(110)-oriented MgHgZnP2 surface (No. 142)
functional: DFT-r2SCAN
E_surf: 0.55 J/m²